Computed values

A Ga atom (bonded to 5 O; 3.98 Å from the defect) at interstitial H (charge -1; as a hydroxyl; nearest metals Ga at 2.4 Å, Ga at 2.4 Å, Zn at 2.9 Å, Ga at 2.9 Å and Ga at 3.3 Å) in amorphous Ga-Zn oxide (Ga:Zn = 5:1) was studied in r²SCAN (remark: such values missed their lab check; a learned potential made the glass; metals trap two of the electrons, and in HSE06 such forms are almost never as stable as charge +1), where its nuclear quadrupole coupling constant C_Q of ⁷¹Ga equals -17.1 MHz and its quadrupolar asymmetry parameter η_Q equals 0.59.
Within TASK on r²SCAN geometries, cubic In₂O₃ (Ia-3) doped with 1.9×10²¹ cm⁻³ Al (6.25% of the In sites) (periodic array of neutral dopants, site beside 6 O, at the undoped r2SCAN lattice, site symmetry -3, no spin-orbit coupling) (remark: the same calculation in HSE06 missed its lab check; another form is close in energy, and other methods may prefer it; other states lie between the host-like edges) is found to have a theoretical dopant-induced band-gap change ΔE_g between host-derived band edges of 0.014 eV.
Within transition-state theory on ωB97M-V//PBE0-D3(BJ), the gas-phase reaction WOF4 + SiH4 → W(O)HF3 + SiH3F (remark: not checked against measurements) is found to have a lg(k′/s⁻¹) at 200 °C and 100 Pa coreactant partial pressure, pseudo-first-order of -8.1, a lg(k′/s⁻¹) at 300 °C and 100 Pa coreactant partial pressure, pseudo-first-order of -6.1 and a lg(k′/s⁻¹) at 400 °C and 100 Pa coreactant partial pressure, pseudo-first-order of -4.7.
the conversion of CH* + O* to OH* + C* on the Ru(0001) slab was studied in RPBE//rev-vdW-DF2, where its activation energy relative to the separately adsorbed reactants equals 1.91 eV.